We ran PBE+D3 on ordered In0.125Ga0.875Se0.5S0.5 (Cm) (ε_[010] = -1%, uniaxial) and found that its E_strain is 0.676 meV atom⁻¹ and its applied uniaxial stress (σ > 0 for tension) is -0.902 GPa.
We ran SevenNet-0 (machine-learned potential) on Li2IrO3 (lithium iridate) (C2/m) (ε_[001] = +1%, uniaxial) and found that its E_strain is 0.188 meV atom⁻¹ and its applied uniaxial stress (σ > 0 for tension) is 0.454 GPa.
We ran SevenNet-0 (machine-learned potential) on HfGeSi2O8 (I-4m2) ((110) in-plane biaxial strain of +1%) and found that its E_strain is 1.987 meV atom⁻¹ and its average of the two in-plane principal stresses (tension taken as positive) is 3.048 GPa.
When CdFeSe2 (Cm) (+1.5% [001]/[010] shear strain) is calculated with SevenNet-0 (machine-learned potential) (remark: doubtful), the E_strain is 0.152 meV atom⁻¹ and the shear stress component is 0.140 GPa.
We ran PET-OMAD-S (machine-learned potential) on Zr4CN3 (Cmmm) (-1% uniaxial strain along [001]) and found that its E_strain is 1.296 meV atom⁻¹ and its applied uniaxial stress (σ > 0 for tension) is -3.356 GPa.
We ran PET-MAD-S 1.6 (machine-learned potential) on TiMoSi2 (Pmn21) (+4.5% [001]/[100] shear strain) (remark: doubtful: it relaxed to a cell whose proportions differ from the given one's by over 8%) and found that its E_strain is 9.772 meV atom⁻¹ and its shear stress component is 4.843 GPa.
When SiO2 (silica) (P6222) (ε_[1-100] = +1%, uniaxial) is calculated with AM05, the E_strain is 0.557 meV atom⁻¹ and the applied uniaxial stress (σ > 0 for tension) is 1.308 GPa.
We ran PET-OMAD-S (machine-learned potential) on 6H-zinc sulphide (P63mc) (uniaxial strain ∥ [0001]: -4.5%, transverse dimensions constant) and found that its E_strain is 18.07 meV atom⁻¹ and its applied uniaxial stress (σ > 0 for tension) is -6.793 GPa.